Simulation summary

r2SCAN meta-GGA predicts that an In atom (bonded to 6 O; 3.03 Å from the defect) at an O vacancy holding one H (charge -1; as H on metal; the missing O was bonded to 2 In and 2 Zn; nearest metals Zn at 1.8 Å, In at 2.0 Å, Zn at 2.3 Å, In at 2.7 Å and In at 3.7 Å) in amorphous In-Ga-Zn-O (In:Ga:Zn = 5:1:6) (remark: not checked against measurements; a learned potential made the glass; it may ionize in a larger cell; metals trap two of the electrons, and in HSE06 such forms are almost never as stable as charge +1; without the cell's charged background, about 0.2 eV higher per unit of positive charge; with the core hole its sign may differ) has an initial-state In 1s binding-energy shift (relative to its element's mean in the defect-free film) of 0.18 eV and an initial-state In 1s binding-energy shift (relative to the same atom without the defect) of 0.01 eV. HSE06-D3(BJ)//r2SCAN+rVV10 gives the reaction SnH4(g) → SnH3* + H* (dissociative adsorption; SnH3 goes to the Si adatom and H to the Si rest atom) at an adatom and the nearest rest atom (bare Si and bare Si) on clean adatom-covered Si(111)-(2×2) surface (in-plane supercell area 1.54 nm²) (remark: not checked against measurements; other bonds change too; the product isn't quite the equation's) a reaction energy (from the separated reactants to the product) of -1.42 eV. ωB97M-V//ωB97X-D3(BJ) gives the loss of Cl⁻ from MoCl5(OH) on gas-phase electron attachment to leave neutral MoCl4(OH) (remark: not checked against measurements; far from the other functionals) a thermochemical threshold energy at 0 K of -2.60 eV. HSE06 on r2SCAN geometries predicts that a Zn atom (neighbours O at 1.94, 1.96, 2.00 and 2.21 Å; nearest metal Ga at 3.08 Å; 2.61 Å from the defect) at interstitial H (charge +1; as a hydroxyl; nearest metals Zn at 2.6 Å, In at 2.6 Å, In at 2.7 Å, Ga at 3.3 Å and Ga at 3.6 Å) in amorphous InGaZnO4 of low density (4.75 g/cm³) (remark: such values missed their lab check; a learned potential made the glass; includes a lasting rearrangement of the glass; the sign means little, as η is near 1) has a quadrupole coupling C_Q of ⁶⁷Zn of 14.9 MHz and a field-gradient asymmetry η of 1. r2SCAN+rVV10 gives SnCl4 on an initially clean (110) surface of RuAl (coverage 1.00 per nm², reacted: split into SnCl2 (on Ru) and 2 × Cl (on Al and Ru), 2 Sn-Cl bonds opened) (remark: this method missed its lab check; other products may be lower) a reactive adsorption energy from the gas (negative if exothermic) of -4.70 eV. r2SCAN-D4//ωB97X-D3(BJ) gives the removal of one chlorine atom from an isolated GaCl(AsH3) molecule to leave Ga(AsH3) (remark: not checked against measurements) a bond dissociation energy at 0 K of 4.65 eV. ωB97M-V//ωB97X-D3(BJ) gives the product complex of the gas-phase reaction Al(CH3CH(CH3)O)(CH3)2 + SiF(OSiH3)3 → Al(CH3)2F + Si(OSiH3)3(OCH(CH3)2) (singlet; second reactant: a molecular model of a fluoride; surface modeled: silica) (remark: not checked against measurements) an enthalpy at 298 K relative to the separated reactants of -133.9 kJ/mol. optB88-vdW//r2SCAN+rVV10 predicts that the reaction Mo(CO)6 → Mo(CO)5* + CO* at a full inhibitor layer of hexafluoroacetylacetone (enol) (bound by Hhfac → C5HO2F6* + ½ H2; 2.0 per nm²) on bare W(110) surface (in-plane cell area 1.48 nm²) (remark: not checked against measurements; the inhibitors move aside, over an unknown barrier) has a reaction energy (from the separated reactants to the adsorbed products) of -0.59 eV. ωB97M(2) with measured sublimation enthalpies predicts that the reaction Ir(MeCp)(cod)(g) + 9/2 CH3CH2OH(g) → Ir(s) + 9/2 CH3CHO(g) + 7 C2H4(g) (cod: 1,5-cyclooctadiene) (remark: the same calculation in ωB97M-V missed its lab check) has a reaction enthalpy at 298 K of 6.22 eV. DFT (PBEsol) predicts that the asymmetric 42° grain boundary (1 0 0)/(3 2 0) in δ-Ni2Si (remark: not checked against measurements; may depend on the cell's size) has a grain boundary energy of 1.05 J/m². ωB97M-V//ωB97X-D3(BJ) gives gaseous IrCp(CO)(OH2)⁺ (cation of: aqua(carbonyl)(cyclopentadienyl)iridium) a ground-state spin multiplicity of 2. RPBE//rev-vdW-DF2 gives the reaction AlI* → Al* + I* on Al/Ni-terminated NiAl(110) precovered with 3.2 I per nm² (slab cell with a surface area of 0.94 nm²) (remark: the barrier may be too high, as the path starts above the reactants' lowest state; any barrier to entering the layer is left out; an earlier saddle may be higher) an energy of the transition state relative to the gas-phase reactant of -0.32 eV.